Computed values

N12 run on Fe7Co5MnNi (space group P4mm, No. 99) (remark: doubtful: it includes the strain energy of another functional's geometry) finished: ΔHf = 0.03 eV atom⁻¹
SevenNet-l3i5 (machine-learned potential) run on Zr2TiAg3 (space group P4/mmm, No. 123) finished: ΔHf = -0.02 eV atom⁻¹
PBEsol run on HfZrCr4 (space group P-3m1) finished: ΔHf = -0.05 eV atom⁻¹
N12 run on Zr3VO (space group Cmcm), spins ferromagnetic (remark: doubtful: it includes the strain energy of another functional's geometry) finished: ΔHf = -0.97 eV atom⁻¹
HSE06 run on Ag8Tl (space group I4/mmm, No. 139) finished: ΔHf = 0.02 eV atom⁻¹
r²SCAN run on Ba2Pt4In3Ga (space group P-4m2, No. 115) finished: ΔHf = -0.79 eV atom⁻¹
RPA@r²SCAN run on Bi2SbS (space group R-3m, No. 166) finished: ΔHf = -0.06 eV atom⁻¹
r²SCAN+SOC run on ZnZr4In5 (space group P4/mmm, No. 123) finished: ΔHf = -0.30 eV atom⁻¹
LDA run on NiSiS2Se (space group C2/m, No. 12) (remark: doubtful: it includes the strain energy of another functional's geometry) finished: ΔHf = -0.50 eV atom⁻¹
PBEsol run on BaAl2Hf2O8 (space group P-3, No. 147) (remark: doubtful: two programs disagree under PBEsol) finished: ΔHf = -3.20 eV atom⁻¹
MS2 run on Fe6PtPd (space group Fm-3m) finished: ΔHf = -0.02 eV atom⁻¹
SevenNet-0 (machine-learned potential) run on Mn2NiAl2B2 (space group Cmmm, No. 65) (remark: doubtful: it relaxed to a cell whose proportions differ from the given one's by over 8%) finished: ΔHf = -0.52 eV atom⁻¹
PBEsol run on MgHf2Ni4Al (space group P-31m, No. 162) finished: ΔHf = -0.48 eV atom⁻¹
PBEsol run on Ti2TaV3C4 (space group P-3m1, No. 164) finished: ΔHf = -0.53 eV atom⁻¹
OFR2 run on CaIrGaSn (space group Cmc21, No. 36) (remark: doubtful: it includes the strain energy of another functional's geometry) finished: ΔHf = -0.62 eV atom⁻¹
MACE-MPA-0 (machine-learned potential) run on Ta3CrW2C3 (space group P3m1) finished: ΔHf = -0.34 eV atom⁻¹
PET-OMat-S (machine-learned potential) run on Ag2GeS3 (space group Cmc21) finished: ΔHf = -0.24 eV atom⁻¹; vs observed: formation enthalpy -198 kJ/mol, or -0.342 eV/atom (298 K, EMF)
rMS-RPBEl run on V2SnS4Se2 (space group P3m1, No. 156) (remark: doubtful: it includes the strain energy of another functional's geometry) finished: ΔHf = -0.37 eV atom⁻¹
PBEsol run on YAsSb (space group P4/nmm) finished: ΔHf = -0.82 eV atom⁻¹
LDA run on BaAuSeF (space group P4/nmm, No. 129) finished: ΔHf = -2.01 eV atom⁻¹
rVV10 run on Nb2Pt2Se5Te3 (space group P3m1, No. 156) finished: ΔHf = -0.42 eV atom⁻¹
LDA run on K2TiFCl4 (space group P4/mmm) (remark: doubtful: it includes the strain energy of another functional's geometry) finished: ΔHf = -2.29 eV atom⁻¹
MS-PBEl run on LaInGeN2O2 (space group P3m1, No. 156) finished: ΔHf = -0.89 eV atom⁻¹
PET-MAD-S 1.6 (machine-learned potential) run on HfIrSi5 (space group P4/mmm) finished: ΔHf = 0.00 eV atom⁻¹
PET-OMat-S (machine-learned potential) run on Au2CuAlTe4 (space group Aem2, No. 39) finished: ΔHf = -0.18 eV atom⁻¹
r²SCAN run on Ag3NbSe2Te2 (space group Fmm2, No. 42) finished: ΔHf = -0.23 eV atom⁻¹
r²SCAN run on PbGaF5 (space group C2/c, No. 15) (remark: doubtful: it includes the strain energy of another functional's geometry) finished: ΔHf = -2.75 eV atom⁻¹
LDA run on NbCo3Ge2 (space group P4/mmm, No. 123) (remark: doubtful: it includes the strain energy of another functional's geometry) finished: ΔHf = -0.22 eV atom⁻¹
MACE-MPA-0 (machine-learned potential) run on BaOsGeO6 (space group P-31c, No. 163) finished: ΔHf = -1.87 eV atom⁻¹
HSE06+D3(BJ) run on Mo2VReS8 (space group Imm2) finished: ΔHf = -1.05 eV atom⁻¹
r²SCAN+D3(BJ) run on Re3S4Te2 (space group P3m1, No. 156) finished: ΔHf = -0.16 eV atom⁻¹
BEEF-vdW run on PdRuF6 (space group P-3, No. 147) (remark: doubtful: it includes the strain energy of another functional's geometry) finished: ΔHf = -1.51 eV atom⁻¹